Simulation summary

MgCu2 in P63/mmc was studied in r²SCAN, where its Im ε_inter at ħω = 0.5 eV equals 105, its Im ε_inter at ħω = 0.75 eV equals 68, its Im ε_inter at ħω = 1 eV equals 32, its Im ε_inter at ħω = 1.25 eV equals 14, its Im ε_inter at ħω = 1.5 eV equals 7.4 and its Im ε_inter at ħω = 2 eV equals 8.0.
Within r²SCAN, PdAu8 in I4/mmm is found to have a C11 of 206 GPa, a C12 of 128 GPa, a C13 of 145 GPa, a C33 of 178 GPa, a C44 of 34.1 GPa and a C66 of 13.5 GPa.